Calculated properties

We ran DFT-HSE06 on a Si atom (bonded to 4 O at 1.57 to 1.77 Å; 2.5 Å from the defect's centre; 5.3 Å into the amorphous SiO2 from the interface) at a Si dangling bond (backed by three O) (charge +1; 3.4 Å into the amorphous SiO2 from the interface) in a stack of SiO₂ film on the Si(001) substrate (remark: one small model of the interface) and found that its silicon partial atomic charge (IAO scheme, ground state) is 1.85 e.